Calculated properties

r2SCAN molecular dynamics run on dimerized Si(100) (2×1) with a single Cl chemisorbed on every dimer atom, one impact of a neutral 75 eV Ar atom, normal incidence, aimed 0.1 Å from the highest atom (Cl), path passing 0.10 Å from Cl 1.9 Å above the top and 0.67 Å from Si at the top, slab at 0 K, depth below the host's highest atom (negative above) (remark: one trajectory, not a mean) finished: potential energy change ΔV at 404.2 fs along the trajectory = 35.35 eV, potential energy change ΔV at 488.2 fs along the trajectory = 31.09 eV
r2SCAN+rVV10 run on a free-standing (100) film of 6 cation layers cut from polar orthorhombic (Pca21) Hf0.5Zr0.5O2, polar axis c, Hf and Zr in alternate planes, 1×2 cell, bare, doped with 2 Sm for Hf and 1 O vacancy per 51 Å² cell, dopants in the middle layers (remark: not checked against measurements; the doped film is only metastable; includes a rearrangement of a face) finished: ΔE_sol for host + bixbyite Sm₂O₃ → Sm-doped host + monoclinic HfO₂ = 0.727 eV per Sm
transition-state theory on HSE06-D3(BJ)//r2SCAN+rVV10 run on H-passivated Ge(001)-(2×1), reaction Si3H8(g) + H* → Si2H5* + SiH4(g) (exchange with a surface group; the molecule's Si atom gives one of its own H atoms to the leaving group, and takes the surface's) at a surface Ge atom, surface supercell of 2.56 nm² (remark: not checked against measurements) finished: lg(r/s⁻¹) per free surface site, gas → TS, 1 Torr, 300 °C = -9.1, lg(r/s⁻¹) per free surface site, gas → TS, 1 Torr, 400 °C = -7.5, lg(r/s⁻¹) per free surface site, gas → TS, 1 Torr, 500 °C = -6.3, log10(k/s⁻¹) from the adsorbed state at 300 °C = -2.8, log10(k/s⁻¹) from the adsorbed state at 400 °C = -0.4, log10(k/s⁻¹) from the adsorbed state at 500 °C = 1.4
HSE06 run on tetragonal hafnium(IV) silicate (HfSiO₄) [I4₁/amd], Si_Hf–Si_Hf, charge +2, spin 1, about C1 symmetry, nucleus: O with 1 Si at 1.67 Å and 1 Hf at 2.16 Å, 2.84 Å from the atom with the most spin finished: ¹⁷O principal hyperfine coupling constant (smallest in magnitude) = 33.8 MHz, intermediate-magnitude principal value of the ¹⁷O hyperfine tensor = 35.3 MHz, ¹⁷O principal hyperfine coupling constant (largest in magnitude) = -154 MHz, core contribution to the ¹⁷O Fermi contact term = 53.1 MHz
rev-vdW-DF2 run on bare rutile SnO2(110), ordered monolayer of the carboxylic acid C12H22O2 (R-COOH → RCOO* + H*, R = undec-10-enyl, H* on a surface anion), 4.66 molecules per nm², 2 per cell (remark: sensitive to the slab's thickness; not every molecule is bonded to the surface; protons moved, so the layer isn't quite the equation's product) finished: number of gauche defects in the tails = 0 per cell, mean molecule–substrate bond count = 1 per molecule, mean bond length between adsorbate O and surface Sn = 2.17 angstrom
PBEsol at r2SCAN's lattice run on orthorhombic disilicon dinitride oxide (Si₂N₂O) [Cmc2₁], P_Si–P_Si, charge -2, C1 symmetry, local vibrational mode: the 2nd highest of 2, mostly of atoms other than the defect's P, in a phonon gap (remark: its lab check passed, but had no case like this) finished: vibrational frequency in the harmonic approximation = 808 cm-1
ωB97M-V/SMD//B3LYP-D4 run on B(OH)F-OSi(OH)₃ + H₂PO₄⁻ reaction in water (B–O cleavage, borosilicate glass cluster model), extra explicit waters: 3, etchant: 1 M, mechanism: associative (remark: this method missed its lab check; no saddle was found, so a constrained structure stands in for it) finished: relative Gibbs energy of TS1 (B-O formation, 25 °C, separated reactants taken as zero) = 12.2 kJ mol⁻¹
r2SCAN run on ordered Hf₀.₅Zr₀.₅O₂ [Pc], W_Hf–Hᵢ, polar orthorhombic phase, Hf and Zr in alternate (001) planes, charge 0, C1 symmetry, local vibrational mode: the highest of 3, mainly a stretch of W-H finished: vibrational frequency in the harmonic approximation = 2092 cm-1, harmonic LVM frequency ω after D-for-H substitution at the defect = 1486 cm-1
HSE06 run on 4H-carborundum [P6₃mc], substitutional vanadium impurity at the Si site neighboring a F interstitial defect, most stable geometry for each charge state (remark: not checked against measurements) finished: Fermi level above EV at which the stable charge state changes between 0 and -1, for a hydrostatic volume change of -1.5% = 1.403 eV, Fermi level above EV at which the stable charge state changes between 0 and -1, for a hydrostatic volume change of +1.5% = 1.316 eV, CTL (0/-1) referenced to the valence band edge, -2% in-plane biaxial strain on (001) = 1.373 eV, CTL (0/-1) referenced to the valence band edge, +2% in-plane biaxial strain on (001) = 1.178 eV, CTL (0/-1) from the valence band edge at -1% strain, [100] uniaxial loading, most favourable orientation = 1.300 eV, CTL (0/-1) from the valence band edge at +1% strain, [100] uniaxial loading, most favourable orientation = 1.300 eV
PBEsol on HSE06 geometries run on monoclinic indium gallium zinc oxide (InGaZnO₄) [P2/m], Re_Ga center, Ga and Zn ordered in rows, charge +2, spin 1, about Cs symmetry, nucleus: O with 1 Re at 1.86 Å, 1 Ga at 1.99 Å and 1 Zn at 2.11 Å, 1.86 Å from the atom with the most spin, mean of 2 alike finished: ¹⁷O Fermi contact term = -2.17 MHz, A_dip(¹⁷O) (A∥ = A_iso + 2A_dip) = -9.17 MHz, ¹⁷O quadrupolar coupling constant CQ = 5.77 MHz, Voronoi atomic spin population ρ = 0.120 electrons
r2SCAN with semicore states run on In-Ga-Zn oxide (amorphous, 2:3:1 metal atomic ratio), In atom (bonded to 6 O at 2.05 to 2.44 Å), sample 3, generated by quenching, no defect introduced (remark: such values missed their lab check, which had only other elements; a learned potential made the glass) finished: ¹¹⁵In nuclear quadrupole coupling constant (C_Q) = 336 MHz
HSE06 run on rutile germanium(IV) oxide, Al_Ge–Al_Ge, charge 0, spin 1, about Cs symmetry, nucleus: Ge with 6 O at 1.83 to 1.97 Å, 1.97 Å from the atom with the most spin (remark: the isotropic part lacks core polarization) finished: principal HFCC A(⁷³Ge), smallest in magnitude = 3.93 MHz, ⁷³Ge hyperfine principal value A2 (ordered by magnitude) = 4.12 MHz, principal component of A(⁷³Ge) with the largest absolute value = 4.48 MHz